Calculations on orthorhombic CoV11 (Immm) with MEAM (force field) yield a polycrystalline shear modulus in the Voigt-Reuss-Hill approximation of 52.43 GPa, a polycrystalline Young's modulus (Hill) of 141.7 GPa, an isotropic Poisson ratio (VRH) of 0.351, an isotropic aggregate VP of 5.994 km s⁻¹, a polycrystalline transverse sound velocity of 2.872 km s⁻¹ and a ΘD (elastic) of 404.0 K.
With DFT-PBEsol, we obtain for monoclinic S4SrY2 (P2/m) a polycrystalline shear modulus in the Voigt-Reuss-Hill approximation of 32.43 GPa, a polycrystalline Young's modulus (Hill) of 80.30 GPa, an isotropic Poisson ratio (VRH) of 0.238, an isotropic aggregate VP of 5.144 km s⁻¹ and a polycrystalline transverse sound velocity of 3.016 km s⁻¹.
Calculations on NbNiAs (P-62m) with SevenNet-0 (machine-learned potential) yield a polycrystalline shear modulus in the Voigt-Reuss-Hill approximation of 46.22 GPa, a polycrystalline Young's modulus (Hill) of 128.5 GPa, a stiffness matrix element C11 of 238.6 GPa, a stiffness matrix element C12 of 151.1 GPa, a stiffness matrix element C13 of 178.2 GPa and a stiffness matrix element C33 of 282.4 GPa.
With PET-OMat-S (machine-learned potential), we obtain for tetragonal FePd9Ti2 (P4/mmm) a polycrystalline shear modulus in the Voigt-Reuss-Hill approximation of 78.15 GPa, a polycrystalline Young's modulus (Hill) of 203.2 GPa, a stiffness matrix element C11 of 239.2 GPa, a stiffness matrix element C12 of 136.8 GPa, a stiffness matrix element C13 of 135.5 GPa and a stiffness matrix element C33 of 233.1 GPa.
With DFT (r2SCAN), we obtain for Al7AsSb6 (I-4m2) a polycrystalline shear modulus in the Voigt-Reuss-Hill approximation of 33.78 GPa, a polycrystalline Young's modulus (Hill) of 84.86 GPa, a stiffness matrix element C11 of 109.2 GPa, a stiffness matrix element C12 of 22.82 GPa and a stiffness matrix element C13 of 42.20 GPa.
Calculations on tetragonal MoNb2Ru (P4/mmm) with PET-OMat-S (machine-learned potential) yield a polycrystalline shear modulus in the Voigt-Reuss-Hill approximation of 83.72 GPa, a polycrystalline Young's modulus (Hill) of 222.9 GPa, a stiffness matrix element C11 of 363.7 GPa, a stiffness matrix element C12 of 162.4 GPa, a stiffness matrix element C13 of 133.8 GPa and a stiffness matrix element C33 of 389.9 GPa.
With MACE-MPA-0 (machine-learned potential), we obtain for orthorhombic Fe7Ni (Pmmm) a polycrystalline shear modulus in the Voigt-Reuss-Hill approximation of 85.12 GPa, a polycrystalline Young's modulus (Hill) of 222.7 GPa, an isotropic Poisson ratio (VRH) of 0.308, an isotropic aggregate VP of 6.244 km s⁻¹, a polycrystalline transverse sound velocity of 3.288 km s⁻¹ and a ΘD (elastic) of 480.1 K.
With SevenNet-0 (machine-learned potential), we obtain for monoclinic CuF8Mg2 (C2/m) a polycrystalline shear modulus in the Voigt-Reuss-Hill approximation of 15.33 GPa, a polycrystalline Young's modulus (Hill) of 41.92 GPa, an isotropic Poisson ratio (VRH) of 0.367, an isotropic aggregate VP of 4.558 km s⁻¹, a polycrystalline transverse sound velocity of 2.089 km s⁻¹ and a ΘD (elastic) of 311.9 K.
With PET-OMat-S (machine-learned potential), we obtain for tetragonal Co4Cu3Si (I4/mmm) a polycrystalline shear modulus in the Voigt-Reuss-Hill approximation of 63.01 GPa, a polycrystalline Young's modulus (Hill) of 169.0 GPa, a stiffness matrix element C11 of 323.4 GPa, a stiffness matrix element C12 of 50.95 GPa, a stiffness matrix element C13 of 164.4 GPa and a stiffness matrix element C33 of 192.6 GPa.
Calculations on hexagonal boron(III) bromide (P63/m) (P = 8 GPa) with PBEsol+D3 yield a polycrystalline shear modulus in the Voigt-Reuss-Hill approximation of 24.33 GPa, a polycrystalline Young's modulus (Hill) of 62.84 GPa, a stiffness matrix element C11 of 100.5 GPa, a stiffness matrix element C12 of 30.73 GPa and a stiffness matrix element C13 of 28.55 GPa.
Calculations on tetragonal CaGe2PdPt (I-4m2) with PET-OMat-S (machine-learned potential) yield a polycrystalline shear modulus in the Voigt-Reuss-Hill approximation of 18.14 GPa, a polycrystalline Young's modulus (Hill) of 50.93 GPa, a stiffness matrix element C11 of 131.3 GPa, a stiffness matrix element C12 of 43.12 GPa, a stiffness matrix element C13 of 79.77 GPa and a stiffness matrix element C33 of 139.3 GPa.
Calculations on GaAl4P5 (I-4m2) with GFN1-xTB (tight binding) yield a polycrystalline shear modulus in the Voigt-Reuss-Hill approximation of 37.46 GPa, a polycrystalline Young's modulus (Hill) of 94.83 GPa, a stiffness matrix element C11 of 125.2 GPa, a stiffness matrix element C12 of 26.99 GPa, a stiffness matrix element C13 of 50.54 GPa and a stiffness matrix element C33 of 100.5 GPa.
With PET-OMat-S (machine-learned potential), we obtain for orthorhombic Gd2NiO5Pb (Immm) a polycrystalline shear modulus in the Voigt-Reuss-Hill approximation of 47.02 GPa, a polycrystalline Young's modulus (Hill) of 125.5 GPa, an isotropic Poisson ratio (VRH) of 0.335, an isotropic aggregate VP of 4.682 km s⁻¹, a polycrystalline transverse sound velocity of 2.333 km s⁻¹ and a ΘD (elastic) of 322.6 K.
With r²SCAN+D3(BJ), we obtain for cubic krypton (Fm-3m) a polycrystalline shear modulus in the Voigt-Reuss-Hill approximation of 1.89 GPa, a polycrystalline Young's modulus (Hill) of 4.72 GPa, a stiffness matrix element C11 of 4.62 GPa, a stiffness matrix element C12 of 2.39 GPa and a stiffness matrix element C44 of 2.69 GPa.
With MACE-MPA-0 (machine-learned potential), we obtain for rhombohedral Ga3GeNi4 (R3) a polycrystalline shear modulus in the Voigt-Reuss-Hill approximation of 59.79 GPa, a polycrystalline Young's modulus (Hill) of 158.3 GPa, a stiffness matrix element C11 of 225.7 GPa, a stiffness matrix element C12 of 108.1 GPa, a stiffness matrix element C13 of 111.7 GPa and a stiffness matrix element C33 of 231.7 GPa.
With PET-MAD-S 1.6 (machine-learned potential), we obtain for tetragonal Al6HfSn4Ti (I-42m) a polycrystalline shear modulus in the Voigt-Reuss-Hill approximation of 50.30 GPa, a polycrystalline Young's modulus (Hill) of 125.0 GPa, a stiffness matrix element C11 of 136.8 GPa, a stiffness matrix element C12 of 38.68 GPa, a stiffness matrix element C13 of 55.41 GPa and a stiffness matrix element C33 of 164.3 GPa.